Calculated properties

We ran ωB97M-V//ωB97X-D3(BJ) on gaseous Si2 (name: disilicon) and found that its Si 3p character of the vertically ionized orbital is 78 %, its Si 3s character of the vertically ionized orbital is 15 %, its ionized-orbital character not attributable to occupied free-atom shells (vertical ionization) is 8 % and its rms radius of the orbital vacated by ionization without geometry relaxation is 2.1 Å.
We ran ωB97M-V//ωB97X-D3(BJ) on gaseous SiMe(NHMe) (name: methyl(methylamido)silicon) and found that its Si 3p character of the vertically ionized orbital is 46 %, its Si 3s character of the vertically ionized orbital is 28 %, its C 2p character of the vertically ionized orbital is 12 %, its H 1s character of the vertically ionized orbital is 6 % and its rms radius of the orbital vacated by ionization without geometry relaxation is 1.7 Å.
When gaseous SiPhCl2 (name: dichloro(phenyl)silicon) is calculated with ωB97M-V//ωB97X-D3(BJ), the Si 3p character of the vertically ionized orbital is 40 %, the Cl 3p character of the vertically ionized orbital is 20 %, the Si 3s character of the vertically ionized orbital is 18 %, the C 2p character of the vertically ionized orbital is 16 % and the rms radius of the orbital vacated by ionization without geometry relaxation is 2.1 Å.
We ran ωB97M-V//ωB97X-D3(BJ) on gaseous SiMe2(OiPr) (name: isopropoxodimethylsilicon) and found that its Si 3p character of the vertically ionized orbital is 52 %, its Si 3s character of the vertically ionized orbital is 15 %, its O 2p character of the vertically ionized orbital is 11 %, its C 2p character of the vertically ionized orbital is 8 %, its H 1s character of the vertically ionized orbital is 7 % and its ionized-orbital character not attributable to occupied free-atom shells (vertical ionization) is 5 %.
When gaseous Si(nPr)Cl (name: chloro(propyl)silicon) is calculated with ωB97M-V//ωB97X-D3(BJ), the Si 3p character of the vertically ionized orbital is 38 %, the Si 3s character of the vertically ionized orbital is 22 %, the C 2p character of the vertically ionized orbital is 20 %, the Cl 3p character of the vertically ionized orbital is 12 % and the rms radius of the orbital vacated by ionization without geometry relaxation is 1.9 Å.
When gaseous SiH2(OH) (name: dihydrido(hydroxo)silicon) is calculated with ωB97M-V//ωB97X-D3(BJ), the Si 3p character of the vertically ionized orbital is 61 %, the Si 3s character of the vertically ionized orbital is 14 %, the O 2p character of the vertically ionized orbital is 12 %, the H 1s character of the vertically ionized orbital is 9 %, the ionized-orbital character not attributable to occupied free-atom shells (vertical ionization) is 4 % and the rms radius of the orbital vacated by ionization without geometry relaxation is 1.6 Å.
We ran ωB97M-V//ωB97X-D3(BJ) on gaseous Si(SiMe3)Cl2 (name: dichloro(trimethylsilyl)silicon) and found that its Si 3p character of the vertically ionized orbital is 59 %, its Cl 3p character of the vertically ionized orbital is 19 %, its Si 3s character of the vertically ionized orbital is 10 %, its C 2p character of the vertically ionized orbital is 5 %, its ionized-orbital character not attributable to occupied free-atom shells (vertical ionization) is 5 % and its rms radius of the orbital vacated by ionization without geometry relaxation is 2.0 Å.
We ran ωB97M-V//ωB97X-D3(BJ) on gaseous SiMe2(NC4H8) (name: dimethyl(pyrrolidino)silicon) and found that its Si 3p character of the vertically ionized orbital is 48 %, its N 2p character of the vertically ionized orbital is 17 %, its Si 3s character of the vertically ionized orbital is 13 %, its H 1s character of the vertically ionized orbital is 9 %, its C 2p character of the vertically ionized orbital is 6 % and its ionized-orbital character not attributable to occupied free-atom shells (vertical ionization) is 5 %.